GaMe3 adsorbed on bare α-MoO3(010), coverage 0.77 per nm², reacted: split into GaCH3 (on O) and C2H6 (unbound), 2 Ga-C bonds opened and 1 C-C bond formed
functional: rev-vdW-DF2//r²SCAN+rVV10
remark: not checked against measurements; electrons probably enter the slab's conduction band, so it's sensitive to the cell and method; other products may be lower
E_ads for reactive adsorption from the gas phase (negative if exothermic): -2.07 eV

N_O defect in amorphous InGaZnO4 with a low mass density of 5.53 g cm⁻³, at an O site originally bonded to Ga at 1.86 Å, Zn at 1.94 Å, In at 2.32 Å, In at 2.40 Å, Fermi level at the conduction band minimum, against ½N2 and ½O2
functional: DD-PBE0
remark: a learned potential made the glass; not checked against measurements, and a related check on crystals missed; a single hole may be bound too weakly; one site in one model
formation energy in charge state 0: 4.97 eV